Within LAK ΔSCF on r2SCAN geometries, amorphous In-Ga-Zn-O (In:Ga:Zn = 5:1:3) (non-defective) (remark: such values missed their lab check; a learned potential made the glass) is found to have a change in the mean binding-energy difference O 1s less In 3d (relative to crystalline In2O3, highest of 6 quenched samples) of 0.08 eV, a scatter (1σ) of the change in the mean binding-energy difference O 1s less In 3d (over 6 quenched samples) of 0.05 eV, a change in the mean binding-energy difference O 1s less Zn 2p (relative to crystalline ZnO, mean over 6 quenched samples) of -0.46 eV, a change in the mean binding-energy difference O 1s less Zn 2p (relative to crystalline ZnO, lowest of 6 quenched samples) of -0.58 eV, a change in the mean binding-energy difference O 1s less Zn 2p (relative to crystalline ZnO, highest of 6 quenched samples) of -0.37 eV and a scatter (1σ) of the change in the mean binding-energy difference O 1s less Zn 2p (over 6 quenched samples) of 0.09 eV.
amorphous In-Ga-Zn-O (In:Ga:Zn = 1:2:1) (non-defective) was studied in LAK ΔSCF on r2SCAN geometries (remark: such values missed their lab check; a learned potential made the glass), where its change in the mean binding-energy difference O 1s less In 3d (relative to crystalline In2O3, highest of 8 quenched samples) equals 0.31 eV, its scatter (1σ) of the change in the mean binding-energy difference O 1s less In 3d (over 8 quenched samples) equals 0.08 eV, its change in the mean binding-energy difference O 1s less Zn 2p (relative to crystalline ZnO, mean over 8 quenched samples) equals -0.24 eV, its change in the mean binding-energy difference O 1s less Zn 2p (relative to crystalline ZnO, lowest of 8 quenched samples) equals -0.37 eV, its change in the mean binding-energy difference O 1s less Zn 2p (relative to crystalline ZnO, highest of 8 quenched samples) equals -0.14 eV and its scatter (1σ) of the change in the mean binding-energy difference O 1s less Zn 2p (over 8 quenched samples) equals 0.07 eV.